Computed values

According to transition-state theory on r2SCAN+rVV10, the reaction [C5H14NSi]* + HfI4 → I* + [C5H14NSi]HfI3* at a full inhibitor layer of (dimethylamino)trimethylsilane (bound by SiMe3(NMe2) → SiC5H14N* + ½ H2; 1.9 per nm²) on bare Ru(0001) (1.57 nm² cell, gas at 10 Pa) (remark: not checked against measurements; an unconfirmed saddle; the product can fall back, so it assumes a further step that takes 1 s; with estimated vibrations) has a lg(r_net / s⁻¹) per site, competing pathways excluded, T = 150 °C of -4.7, a lg(r_net / s⁻¹) per site, competing pathways excluded, T = 250 °C of -6.5 and a lg(r_net / s⁻¹) per site, competing pathways excluded, T = 350 °C of -7.7. According to ωB97M-V/SMD//B3LYP-D4, the aqueous cleavage of the Si-Si bond of Si(AsH2)(SiH3)(OH)-SiH3 (a cluster model of silicon with arsenic) by F⁻ (3 further explicit waters, etchant at 1 mol/L, associative path) (remark: this method missed its lab check) has a free energy of activation ΔG_act (25 °C, max. rise from reactants or any prior minimum) of 66.5 kJ mol⁻¹, a log10 of the Eyring rate constant per bond (s⁻¹) at 25 °C and 1 M etchant of 1.1 and a per-bond log_10(k_TST/L mol⁻¹ s⁻¹) at 25 °C in the dilute limit of 1.1. At the r²SCAN level, layered hexagonal AlN doped with 33.3 cat% In, held flat (clamped to the wurtzite phase's (0001) plane at +2% biaxial strain, one quasi-random Al32In16N48 cell) (remark: not checked against measurements) shows a cell parameter a of 3.312 Å and a c-axis lattice parameter of 4.763 Å. According to B2GP-PLYP-D3(BJ)//ωB97X-D3(BJ), the electron-attachment-induced fragmentation of vapor-phase RhH(PF3)4 into Rh(PF3)4⁻ and neutral H (remark: not checked against measurements) has a thermodynamic energy threshold E_thr at 0 K of -0.94 eV. According to r2SCAN+rVV10, the reaction [C2H3O2]* + Ti(NMe2)4 → NMe2* + [C2H3O2]Ti(NMe2)3 (Ti(NMe2)4 = tetrakis(dimethylamido)titanium) at a full inhibitor layer of acetic acid (bound by AcOH + OH* → C2H3O2* + H2O; 3.4 per nm²), less one molecule per cell, on amorphous SiO2 surface with an OH density of 4.1 nm⁻² (1.45 nm² cell) (remark: not checked against measurements; one patch of a glass that a learned potential made; the slab has a lower form) has an energy of the adsorbed products relative to the separated reactants of -1.38 eV. At the r²SCAN level, amorphous In2O3 with one added Zn atom (Fermi level at mid-gap) (remark: not checked against measurements; a learned potential made the glass) shows an equilibrium charge state of 2 e. At the r²SCAN level, a Zn atom (bonded to 4 O; 2.54 Å from the defect) at interstitial H (charge +1; as a hydroxyl; nearest metals Zn at 2.4 Å, Zn at 2.5 Å, In at 2.7 Å, Ga at 2.7 Å and Zn at 2.8 Å) in melt-quenched amorphous InGaZnO4 (quench rate 3 K/ps) (remark: such values missed their lab check; a learned potential made the glass; includes a lasting rearrangement of the glass) shows a nuclear quadrupole coupling constant C_Q of ⁶⁷Zn of -15.8 MHz and a η (EFG) of 0.67. According to transition-state theory on HSE06-D3(BJ)//r2SCAN+rVV10, the reaction O-H* + MoCl5 → O-MoCl4* + HCl at a full inhibitor layer of isopropanol (bound by iPrOH + OH* → C3H7O* + H2O; 3.6 per nm²), less one molecule per cell, on amorphous Al2O3 with 7.2 OH per nm² (1.11 nm² cell, gas at 10 Pa) (remark: not checked against measurements; one patch of a glass that a learned potential made; the slab has a lower form; with estimated vibrations) has a log10 of the rate constant from the adsorbed state in s⁻¹ at 400 °C of 7.9. At the LAK on r2SCAN geometries level, the 3C polytype of SiC (F-43m) with boron substituting for 3.12% of the carbon at a dopant density of 1.5×10²¹ cm⁻³ (periodic array of neutral dopants, at the undoped r2SCAN lattice, no spin-orbit coupling) (remark: not checked against measurements; its carriers are neither clearly free nor bound; the valence band edge is ill-defined) shows a computed centre of gravity of the majority-spin impurity band in the band gap above the top of the valence band of 0.11 eV, a computed minimum energy E_min of the impurity-derived majority-spin gap states (vs. VBM) of -0.08 eV, a computed top of the majority-spin in-gap impurity band relative to the VBM of 0.25 eV, a degree of filling of the spin-majority impurity band in the forbidden gap of 85 %, a B-projected weight of the in-gap impurity band (majority spin) of 15 % and a degree of localisation of the majority-spin in-gap impurity band on the atoms neighbouring B of 15 %. According to r²SCAN, an In atom (bonded to 4 O; 3.22 Å from the defect) at an O vacancy holding one H (charge +1; as H on metal; the missing O was bonded to 3 In and 1 Ga; nearest metals In at 2.1 Å, Ga at 2.1 Å, In at 2.4 Å, In at 2.6 Å and In at 3.3 Å) in a-InGaO (In:Ga = 2:1) (remark: such values missed their lab check, which had only other elements; a learned potential made the glass) has a QCC C_Q for In-115 of 111 MHz and a η (EFG) of 0.52. At the transition-state theory on CCSD(T)//PBE0-D3(BJ) level, the gas-phase reaction GaH2(NiPr2) → GaH + HNiPr2 (remark: not checked against measurements) shows a log10 of the high-pressure-limit unimolecular rate constant k∞ in s⁻¹ at 200 °C of -12.5, a log10 of the high-pressure-limit unimolecular rate constant k∞ in s⁻¹ at 300 °C of -7.9 and a log10 of the high-pressure-limit unimolecular rate constant k∞ in s⁻¹ at 400 °C of -4.8. At the ωB97M-V//ωB97X-D3(BJ) level, the gas-phase ion-pair formation e⁻ + Hf(MeCp)(NMe2)3 → Hf(MeCp)(NMe2)2⁺ + NMe2⁻ + e⁻ (remark: not checked against measurements) shows a thermodynamic energy threshold E_thr at 0 K of 8.62 eV. At the ωB97X-D3(BJ) level, gaseous TiCp(OH)3⁺ (doublet, cation of: (cyclopentadienyl)trihydroxotitanium) shows a Ti Hirshfeld charge of 0.67 e, a Hirshfeld charge of the cyclopentadienyl ligand of 0.58 e, a q_min (Hirshfeld, one OH ligand) of -0.09 e, a maximum Hirshfeld group charge q(OH) of an individual hydroxo ligand of -0.08 e, a spin population (Hirshfeld) of the titanium atom of 0.01 and a Hirshfeld spin on Cp of 0.89. At the DD-PBE0 on HSE06 geometries level, Fe on Si's site in 4H-SiC (P63mc) (4H polytype, charge -1, spin 5/2, on the hexagonal site of Si, about C3v symmetry, nucleus: Si with 4 C at 1.85 to 1.89 Å, 3.09 Å from the atom with the most spin, mean of 3 alike) (remark: the isotropic part lacks core polarization) shows a ²⁹Si Fermi contact term of -4.67 MHz and a b(²⁹Si) (A∥ = a + 2b) of -0.61 MHz. According to ωB97M-V//ωB97X-D3(BJ), the reaction SeI(g) → Se(g) + I(g) (remark: not checked against measurements) has a BDE(0 K) of 1.87 eV. According to HSE06 on r2SCAN geometries, an In atom (bonded to 6 O; 2.54 Å from the defect) at interstitial H (charge -1; as H on metal; nearest metals In at 1.8 Å, In at 2.3 Å, In at 2.5 Å, In at 2.5 Å and In at 3.2 Å) in amorphous form of In2O3 (remark: such values missed their lab check, which had only other elements; a learned potential made the glass; usually not the lowest form at this charge) has a QCC C_Q for In-115 of 210 MHz.